Computed values

When Cd3ZnTe2Se2 (Pm) is calculated with PBEsol, the hole effective mass (harmonic mean over directions) is 0.155 m0.
We ran LDA on FeCo2Ni (Cmmm) and found that its calculated Eg is 0.00 eV.
When zirconium tetrachloride (P2/c, No. 13) ((010) plane strained biaxially by +0.75%) is calculated with PBE+D3(BJ), the strain energy Es is 0.098 meV/atom and the ⟨σ∥⟩ (tension positive) is 0.194 GPa.
When 2H-CuGaO2 (P63/mmc) (+2% biaxial strain in the (0001) plane, other dimensions held) is calculated with PET-MAD-S 1.6 (machine-learned potential), the strain energy Es is 8.866 meV/atom and the ⟨σ∥⟩ (tension positive) is 6.232 GPa.
When Hf2TiNiSi4 (Pm, No. 6) is calculated with PET-OMat-S (machine-learned potential), the formation energy is -0.52 eV per atom.
When VTaNb2N4 (P3m1, No. 156) (ordering with P3m1 symmetry, 9% of pairs unlike) is calculated with PBEsol, the DOS within ~0.4 eV of EF is 0.175 states/eV per atom.
We ran PET-OMat-S (machine-learned potential) on Ti3W3C5 (Cm, No. 8) ((001) plane strained biaxially by +0.8%) and found that its strain energy Es is 1.884 meV/atom and its ⟨σ∥⟩ (tension positive) is 3.423 GPa.
We ran PBE0 on tetragonal PbTiO3 (P4mm) (+1.6% biaxial strain in the (110) plane) and found that its calculated Eg is 3.67 eV.
When ScGaInAlO6 (Cm, No. 8) is calculated with TASK (remark: doubtful), the hole effective mass (harmonic mean over directions) is 2.199 m0.
When WSiC2 (P3m1, No. 156) is calculated with PBEsol, the direction-averaged ρλ is 17.21 10⁻¹⁶ Ω m², the ρ0λ within the basal plane is 16.96 10⁻¹⁶ Ω m², the ρλ along the c-axis is 17.71 10⁻¹⁶ Ω m², the Voigt-Reuss-Hill Poisson ratio ν_VRH is 0.295, the polycrystalline P-wave velocity is 6.716 km s⁻¹ and the transverse elastic wave velocity in the polycrystal is 3.619 km s⁻¹.
We ran PBE+U on Gd3Fe2Pt5Sb4 (C2/m, No. 12) and found that its formation energy is -0.69 eV per atom.
We ran rev-vdW-DF2 on HfWO5 (Pmc21) and found that its cell volume per atom is 16.2 Å³ per atom.
When SrAgSCl (P4/nmm, No. 129) is calculated with r2SCAN, the hole effective mass (harmonic mean over directions) is 0.977 m0.
We ran PBEsol on NaLiCu2S2 (Immm) and found that its cell volume per atom is 22.1 Å³ per atom.
We ran PBE+U on LaYNi2O6 (Pmc2_1, No. 26) and found that its formation energy is -2.49 eV per atom.
When Mg2CdZn3Te6 (P3m1, No. 156) is calculated with MACE-MPA-0 (machine-learned potential), the Voigt–Reuss–Hill shear modulus is 15.89 GPa, the E_VRH is 42.07 GPa, the c11 is 62.20 GPa, the c12 is 31.84 GPa, the c13 is 23.82 GPa and the c33 is 75.16 GPa.